When an In atom (bonded to 6 O; 3.80 Å from the defect) at interstitial H (charge -1; as H on metal; nearest metals Zn at 1.6 Å, In at 1.9 Å, Zn at 2.1 Å, Zn at 2.6 Å and Zn at 3.2 Å) in amorphous oxide of In and Zn in the atomic ratio 1:2 is calculated with DFT-r2SCAN (remark: such values missed their lab check, which had only other elements; a learned potential made the glass; usually not the lowest form at this charge), the indium-115 quadrupolar coupling C_Q is 160 MHz and the asymmetry parameter η of the electric field gradient tensor is 0.29. We ran HSE06 on r²SCAN geometries on an In atom (bonded to 6 O; 2.65 Å from the defect) at interstitial H (charge +1; as a hydroxyl; nearest metals Zn at 2.3 Å, In at 2.6 Å, In at 2.6 Å, In at 2.6 Å and In at 3.0 Å) in In-Ga-Zn oxide (amorphous, 3:1:1 metal atomic ratio) (remark: such values missed their lab check, which had only other elements; a learned potential made the glass; the structure isn't a minimum in HSE06; includes a lasting rearrangement of the glass) and found that its indium-115 quadrupolar coupling C_Q is -187 MHz.